Simulation summary

Within DFT (r2SCAN), the Va<sub>Hf</sub> (q = 0) defect in HfB<sub>2</sub> (space group P6/mmm) (Δμ_Hf = 0 relative to the pure element) (remark: not checked against measurements) is found to have a defect formation enthalpy ΔH<sub>f</sub> of 4.68 eV.